Cs2SI2Cl2Br2 in Fmmm by r²SCAN+D3(BJ)-ATM -> calculated band-gap energy 1.3 eV
As2TlO4F in C2/m by r2SCAN meta-GGA (remark: doubtful: it relaxed to a cell whose proportions differ from the given one's by over 8%) -> calculated band-gap energy 0.8 eV
Ag2Cu2TiTe4 in I-42m by PBE0 -> calculated band-gap energy 2.3 eV
magnesium molybdenum phosphide Mg3MoP4 in Pmn21 by PBEsol+DMFT -> calculated band-gap energy 0.8 eV
tantalum vanadium carbide Ta3VC4 in Pm-3m by HISS -> calculated band-gap energy 0.0 eV
PbZn3SeTe3 in Pmm2 by HSE06 hybrid DFT -> calculated band-gap energy 1.4 eV
sodium lithium yttrium phosphide NaLi2YP2 in P-3m1 by PBEsol+SOC -> calculated band-gap energy 0.4 eV
NbNi6Si in P-6m2, on the lattice of NbNi6Ga by DFT (PBEsol) -> calculated band-gap energy 0.0 eV
NbCuZn in Cmcm, on the lattice of NbIrZn by HSE06 hybrid DFT -> calculated band-gap energy 0.0 eV
YScAg2 in P4/mmm by HSEsol -> calculated band-gap energy 0.0 eV
ordered PbSe0.6Te0.4 in Immm by r²SCAN+rVV10 -> calculated band-gap energy 0.6 eV
Mo4Si3Ge in C2/m by OFR2 -> calculated band-gap energy 0.0 eV
Al2PSb in R3m, on the lattice of Ga2PSb by MS-PBEl -> calculated band-gap energy 0.8 eV
CNH6F in R3m, (0001) biaxial strain, ε = +1% by HSE06+D3 -> calculated band-gap energy 8.0 eV
ordered InBr2I0.5Cl0.5 in Cm, lattice parameters set to Sc2Br4ICl values by HSE06+D3 -> calculated band-gap energy 3.5 eV
hafnium zirconium nitride Hf3ZrN3 in R3m by DFT (PBEsol) -> calculated band-gap energy 0.0 eV